DFT results

The (301) surface of La4Ge2Bi (I-42d) was studied in r2SCAN+rVV10, where its surface formation energy equals 1.03 J/m2.

A (102) slab of tetragonal Cu3 Sb1 Se4 (I-42m) was studied in r2SCAN meta-GGA, where its surface formation energy equals 0.29 J/m2.

A (110) slab of monoclinic Cu2 In2 S3 Te1 (C2) was studied in r2SCAN+rVV10, where its surface formation energy equals 0.57 J/m2.

Within r2SCAN meta-GGA, a (010) slab of orthorhombic Au3 Ba1 Mg2 (Cmcm) is found to have a surface formation energy of 0.70 J/m2.